1T-titanium disulfide [P-3m1, trigonal], Al_{Ti}, sublattice concentration 1/9
functional: PBE+D3(BJ)
DOS within ~0.4 eV of E_F: 0.188 states/eV per atom

CsK3Cl4 [Pm-3m, cubic]
functional: PBE
density: 2.269 g cm⁻³
⟨d_NN⟩: 3.298 Å
lattice parameter a: 6.595 Å
average nearest-neighbor distance around K (CN = 6): 3.298 Å
average nearest-neighbor distance around Cs (CN = 6): 3.298 Å